DFT results

PBE gives the (111) surface plane of face-centered cubic palladium a γ_surf of 1.35 J/m2. When Pd (fcc, Fm-3m) is measured, the mean surface energy is 2.1 J/m².
r²SCAN gives the (111) surface plane of RhB (rhodium monoboride) (Cmcm, no. 63) a workfunction of 5.22 eV.
PBEsol predicts that ScNi3Ru3P4 (Amm2) has a net magnetization of 0.00 μB/atom.
r²SCAN predicts that Pt2BaRaSi2 (P2_1, no. 4) has a net magnetization of 0.00 μB/atom.